Q: What does r2SCAN+rVV10 with dielectric-dependent hybrid r2SCAN band edges give for CdSnP2 (101) grown on ZnSnAs2 (101), fit 3 (remark: not checked against measurements)?
A: The valence band discontinuity ΔEv (positive if higher in CdSnP2) is -0.45 eV and the conduction band discontinuity ΔEc (positive if higher in CdSnP2) is 0.21 eV.

Q: What does r2SCAN+rVV10 give for R3m NiS(02-21) on Pm-3m Fe4N(110)?
A: The work of separation W_sep is 2.56 J/m², the smallest cross-interface atomic separation is 2.25 angstrom and the contact potential across the interface is 1.33 eV.

Task: estimate the r2SCAN result for amorphous HfO2 with a crystalline Nb overlayer, interfacial oxygen 7 nm⁻² (remark: a learned potential made the glass).
Answer: vacuum work function of the separated metal slab 4.854 eV and work per unit area to separate the interface without relaxation 2.263 J/m²

Q: What does r2SCAN+rVV10 give for Fm-3m HfC(100) on Fm-3m ScN(100) (remark: this method failed a lab check: work of separation)?
A: The work of separation W_sep is 3.58 J/m².